Calculated properties

When H interstitial near the interface of SiO2 on both c-plane faces of 4H-SiC (model no. 3) (0.1 Å into the amorphous SiO2 from interface 2, the C face, (000-1), of 4H-SiC against SiO2, bonded to 1 C at charge +1, bonded to 1 Si at charge -1) is calculated with DFT-HSE06 (remark: one site in one model; its depth differs with its charge; this method missed its lab check), the +1/-1 CTL referenced to the 4H-SiC VBM is 2.28 eV, the ε(+1/-1) relative to the conduction band minimum of 4H-SiC, measured downward is 0.85 eV, the ε(+1/-1) − E_VBM, a-SiO2 is 4.91 eV and the thermodynamic transition level (+1/-1), energy below the conduction band minimum of amorphous SiO2 is 2.56 eV.